Calculated properties

compound, system, theory, remark, intensity-weighted average harmonic wavenumber [cm-1]
α-cristobalite SiO2(101) with a single-silanol density of 4.9 nm⁻², "band of the Si-O stretch of OH bonded to Si (mixed with the bend of OH bonded to Si; motion of the slab's own bonds; 6 modes per cell) at the reacting site before the step O-H* + SiMe3(OMe) → O-SiMe2(OMe)* + CH4, in-plane cell area of 1.6 nm²", rev-vdW-DF2, such values missed their lab check in r2SCAN+rVV10, 894